Computed values

[optB88-vdW] Y2Pt3Cu (P63/mmc), (10-10) surface, 4.7 Å film (remark: doubtful: it includes the strain energy of another functional's geometry): surface energy = 1.6 J/m^2
[SOGGA] Ni9InSn2 (P4/mmm), neutral Sn vacancy defect (Vac(Sn)), 48-atom cell, from the pure elements (remark: doubtful: it includes the strain energy of another functional's geometry): energy of formation = 4.2 eV
[HSE06 hybrid DFT] TaNbC (P3m1), (11-20) face, 4.7 Å film: WF = 3.4 eV
[HSE12] Au4In2Sb (R-3m), (11-20) face, 3.6 Å film: WF = 4.4 eV
[PET-OMat-S (machine-learned potential)] EuHg (Pm-3m), (110) face, 10.7 Å film: surface energy = 0.5 J/m^2
[r2SCAN meta-GGA] Ti2WC2 (R3m): unit-cell edge length a = 3.033 Å, c-axis lattice parameter = 21.82 Å
[DFT (PBEsol)] Cu2SiSeTe2 (Cmc2_1): volume = 24 Å^3/atom
[optPBE-vdW] Ca2MnBr6 (C2/m), two-dimensional crystal, 1 layer: conduction-band effective mass = 1.67 m₀
[DFT (PBEsol)] YTi2Fe9 (R-3m), neutral Fe vacancy (10-fold site), 36-atom cell (remark: doubtful: it relaxed to a cell whose proportions differ from the given one's by over 8%): average DOS within approximately ±0.4 eV of the Fermi level = 1.041 states/eV per atom, spin polarisation in the vicinity of the Fermi level = -6.53 %, net magnetic moment of the simulation cell (spin only) = 36.39 μ_B, maximum site-projected spin moment = 2.032 μ_B
[DFT (PBEsol)] Ni5Si (Cmmm), (010) face, 15.3 Å film: surface energy = 2.6 J/m^2
[r2SCAN meta-GGA] Sc3Rh2Pt (P4/mmm), Ti substituting for Sc (next to 4 Pt and 4 Rh), 8.33% Ti (remark: doubtful: the k-mesh, or the interpolation on it, may be too coarse): unit-cell edge length a = 3.183 Å, c-axis lattice parameter = 9.945 Å
[DFT-LDA] ZrCuGa (P-6m2), (11-20) face, 10.4 Å film: WF = 4.3 eV
[SevenNet-0 (machine-learned potential)] K3OBr (P4/mbm), (100) surface, 14.5 Å film: surface energy = 0.2 J/m^2
[r2SCAN meta-GGA] Fe5Co4 (I4/mmm), (110) face, 5.9 Å film: theoretical bandgap energy = 0.0 eV
[DFT (PBEsol)] Hf4PdCu (P4/mmm): elastic stiffness constant C33 = 156.6 GPa, elastic stiffness constant C44 = 78.07 GPa, VRH Poisson's ratio = 0.337, v_L (polycrystal) = 3.940 km s⁻¹, transverse sound velocity v_t of the polycrystalline aggregate = 1.952 km s⁻¹, Debye temperature from elastic constants = 246.8 K
[DFT-LDA] magnesium germanide (Mg2Ge) (P4/nmm): average DOS within approximately ±0.4 eV of the Fermi level = 0.284 states/eV per atom
[DFT (PBEsol)] Ru2CuAl6 (C2/m): heat of formation = -0.5 eV per atom
[r2SCAN meta-GGA] Ti7Nb3Ga3Sb3 (P-62m), neutral Ti vacancy defect (Vac(Ti)) (15-fold site), 32-atom cell: average DOS within approximately ±0.4 eV of the Fermi level = 0.752 states/eV per atom
[DFT (PBEsol)] GeSiO4 (P-421m), neutral Ge-on-Si antisite, 24-atom cell: theoretical max. energy gap near E_F = 2.758 eV, theoretical energy gap between occupied and unoccupied states = 2.758 eV
[r2SCAN meta-GGA] YPt2GaGe (P4/nmm), (100) face, 6.2 Å film: WF = 4.1 eV
[HSE06 hybrid DFT] CdNiF4, (010) thin film, about 10 Å thick ({110} on the underlying tetragonal axes), with Br for the outermost F: ionization potential (IP) = 6.2 eV
[HISS] Sc4RhPd2Ga (R-3m), (10-10) surface, 4.0 Å film: theoretical bandgap energy = 0.0 eV
[DFT-LDA] BeAs2 (P2_1/c), neutral As self-interstitial (As(i)), 48-atom cell: net magnetic moment of the simulation cell (spin only) = 1 μ_B, maximum site-projected spin moment = 0.254 μ_B
[HSE06 hybrid DFT] IrCo4Pt (P-3m1), (10-10) face, 9.0 Å film: WF = 4.6 eV